DFT results

We ran r²SCAN+rVV10 on PbSe<sub>2</sub> (I4/mcm) and found that its total magnetic moment per atom is 0.0 μ_B/atom. We ran PBE0 on Ba<sub>8</sub>RuTa<sub>15</sub>O<sub>48</sub> (P312) (remark: the magnetic order is undecided) and found that its total magnetic moment per atom is 0.0 μ_B/atom. We ran r2SCAN on BaAc<sub>9</sub>ON<sub>8</sub>H (P4/m) and found that its total magnetic moment per atom is 0.0 μ_B/atom. We ran r²SCAN+U on Ni<sub>2</sub>Mo<sub>3</sub>O<sub>12</sub> (C2/c) and found that its total magnetic moment per atom is 0.0 μ_B/atom. We ran r2SCAN on K<sub>2</sub>TaNbO<sub>6</sub> (P-1) and found that its total magnetic moment per atom is 0.0 μ_B/atom. When Co3Ga2Ge2 (Cmmm) is calculated with r2SCAN, the total magnetic moment per atom is 0.1 μ_B/atom. When Rb2PbO3 (Pnma) is calculated with r2SCAN, the total magnetic moment per atom is 0.0 μ_B/atom. We ran r2SCAN on KCo<sub>2</sub>Al<sub>9</sub> (P6/mmm) and found that its total magnetic moment per atom is 0.0 μ_B/atom. We ran r²SCAN0 on Ruddlesden-Popper Sr2ZrO4 (I4/mmm) and found that its total magnetic moment per atom is 0.0 μ_B/atom. When La<sub>7</sub>BiO<sub>12</sub> (Pa-3) is calculated with r²SCAN+rVV10, the total magnetic moment per atom is 0.0 μ_B/atom. When Zr<sub>2</sub>NiSi<sub>4</sub>Te<sub>2</sub> (I4/mmm) is calculated with r2SCAN, the total magnetic moment per atom is 0.0 μ_B/atom. When RbYHf<sub>2</sub>O<sub>6</sub> (P2<sub>1</sub>/c) is calculated with r2SCAN, the total magnetic moment per atom is 0.0 μ_B/atom. We ran r2SCAN on BaLaInHfO<sub>6</sub> (Pc) and found that its total magnetic moment per atom is 0.0 μ_B/atom. We ran r²SCAN+rVV10 on Sc2W5O2 (I4/mmm) and found that its total magnetic moment per atom is 0.0 μ_B/atom. We ran r2SCAN on Zn<sub>3</sub>TeSe<sub>2</sub> (P3m1) and found that its total magnetic moment per atom is 0.0 μ_B/atom. We ran r2SCAN on Ac<sub>2</sub>AgPO<sub>2</sub> (R3m) and found that its total magnetic moment per atom is 0.0 μ_B/atom.